DFT results

r²SCAN ΔSCF on r²SCAN+rVV10 geometries gives an O atom (in HO2; bonded to O, and to 2 Zr of the surface; accepting an H bond from O) of reacted H2O2 (split into HO2 (on Zr) and H (on O)) on (-111)-oriented monoclinic ZrO2 after surface hydroxylation (4.5 × 10¹⁴ OH/cm² in bridging sites) (adsorbed at an areal density of 0.75/nm²) (remark: not checked against measurements; other products may be lower; less sure, as electrons probably drifted into a level that the hole pulls down) a shift in oxygen 1s binding energy from that of oxygen bonded to hydrogen and oxygen in H2O2 vapor of -3.97 eV and a final-state (screening) part of the O 1s shift (relative to O bonded to H and O in gaseous H2O2) of -3.25 eV.
HSE06 ΔSCF on r²SCAN geometries predicts that a nearest-neighbor Zn_Si–O_i pair in c-Si (charge 0, atom: O with 2 Si at 1.73 Å and 1 Zn at 2.05 Å, part of the defect) (remark: such values missed their lab check; one k-point can split like atoms by about 0.3 eV) has an O 1s BE shift referenced to the O_i defect with charge 0 of 0.74 eV.
LAK ΔSCF on r²SCAN geometries gives an O atom (neighbours Ga at 1.90 Å (which has 4 O), Ga at 1.93 Å (5 O), Zn at 2.05 Å (6 O), Zn at 2.12 Å (4 O)) in Ga-Zn-O in the amorphous phase (Ga:Zn at. ratio 2:1) (pristine, quenched model 1) (remark: not checked against measurements; a learned potential made the glass) an O 1s chemical shift in binding energy, referenced to the average of all O sites in the defect-free film of -0.25 eV.
HSE06 ΔSCF on r²SCAN geometries gives an O atom (neighbours Zn at 1.89 Å (which has 3 O), Zn at 2.00 Å (4 O), In at 2.11 Å (5 O), In at 2.26 Å (6 O); 2.7 Å from the defect) at an O vacancy holding one H (charge +1; as H on metal; the missing O was bonded to 2 In and 2 Zn; nearest metals Zn at 2.0 Å, In at 2.2 Å, In at 2.2 Å, Zn at 2.5 Å and Zn at 3.5 Å) in non-crystalline In–Ga–Zn oxide with [In]:[Ga]:[Zn] = 2:1:1 (remark: not checked against measurements; a learned potential made the glass; without the cell's charged background, about 0.2 eV higher per unit of positive charge) an O 1s chemical shift in binding energy, referenced to the average of all O sites in the defect-free film of 0.77 eV.
r²SCAN ΔSCF on r²SCAN+rVV10 geometries gives an O atom (bonded to C and Hf, and to Al of the surface; O-C 1.42 Å, O-Hf 2.23 Å, O-surface Al 1.78 Å) of intact adsorbed Hf(OMe)4 on amorphous Al2O3 surface with OH at an areal density of 7.2 nm⁻² (adsorbed at an areal density of 0.90/nm²) (remark: not checked against measurements; one small patch, and a learned potential made the glass; the surface is metastable, as it has a lower form; partly dissociated, with a bond stretched by over 18%; a bond of the surface opens) a binding-energy shift ΔE_b of the O 1s photoemission peak, with O attached to C and Hf in gaseous hafnium(IV) methoxide as the reference of 0.21 eV, an initial-state part of the O 1s shift (relative to O bonded to C and Hf in gaseous Hf(OMe)4) of 0.85 eV and a final-state (screening) part of the O 1s shift (relative to O bonded to C and Hf in gaseous Hf(OMe)4) of -0.64 eV.
PBEsol ΔSCF on HSE06+D3(BJ) geometries gives an O atom (bonded to 3 Al at 1.74 to 1.99 Å; 4.6 Å into the amorphous Al2O3 from the interface) in a stack of amorphous Al2O3 on SnO(001) (remark: atoms' shifts narrowly missed their lab check; one small model of the interface; includes this model's interface dipole) an E_B − ⟨E_B⟩ for O 1s (average taken inside the SnO) of 1.41 eV, an initial-state contribution to the O 1s core-level shift relative to the mean line inside the SnO of -0.51 eV and a final-state screening component of the O 1s XPS shift from the mean line in the bulk-like region of the SnO of 1.92 eV.
HSE06 ΔSCF on r²SCAN geometries predicts that the O atom (of those within 4 Å) whose 1s level changes most at an O vacancy (charge 0) in non-crystalline In–Ga–Zn oxide with [In]:[Ga]:[Zn] = 1:2:1 (remark: not checked against measurements; a learned potential made the glass; some sites include a lasting rearrangement of the glass) has a mean shift in O 1s core-electron binding energy (ΔCEBE) across 16 sites, measured from the oxygen average in the defect-free film of -0.25 eV, a minimum ΔE_B(O 1s) over 16 sites, referenced to the mean for O in the defect-free film of -1.20 eV, an O 1s BE shift vs. the defect-free film's O mean (highest of 16 sites) of 0.67 eV, a 1σ width of the O 1s core-level shift (CLS) distribution for 16 sites of 0.63 eV, an O 1s core-level binding energy shift relative to the O average in the defect-free film, averaged over the 4 sites bonded to 2 Ga and 1 Zn of 0.10 eV and an average O 1s binding energy shift of the 4 O atoms coordinated by 1 In, 1 Ga and 1 Zn, with respect to the O average in the defect-free film of -0.87 eV.
HSE06 ΔSCF on r²SCAN geometries gives an O atom (neighbours Ga at 1.86 Å (which has 4 O), Ga at 1.88 Å (4 O), Zn at 1.95 Å (4 O); 2.39 Å from the defect) at an O vacancy (charge 0; the missing O was bonded to 2 In, 1 Ga and 1 Zn; nearest metals In at 1.8 Å, In at 1.9 Å, Ga at 2.2 Å, Zn at 2.5 Å and Ga at 3.6 Å) in non-crystalline In–Ga–Zn oxide with [In]:[Ga]:[Zn] = 1:3:2 (remark: not checked against measurements; a learned potential made the glass) an O 1s chemical shift in binding energy, referenced to the average of all O sites in the defect-free film of 0.34 eV.